First-principles data

When Ni substituting for Hf (Ni(Hf)) in monoclinic hafnium dioxide (defect charge -1, electron spin 1/2, point symmetry ~C1) is calculated with r2SCAN on HSE06 geometries (remark: the ground state is unsure), the net spin magnetization summed over all Hf sites is 0.02 electrons, the net spin magnetization summed over all Ni sites is 0.95 electrons and the net spin magnetization summed over all O sites is 0.03 electrons.